formula; symmetry; case; observed; theory; result
PbSi4C4Sn; Imm2; -; -; MACE-MPA-0 (machine-learned potential); minimum optical phonon frequency ω_min at the Γ point (imaginary modes negative) 50.90 cm-1
C49 TiSi2; Cmcm; uniaxial strain ∥ [010]: +2%, transverse dimensions constant; unstrained TiSi2 (C49, Cmcm): band gap = 0 eV (metallic, no gap); LDA; computed energy band gap 0.00 eV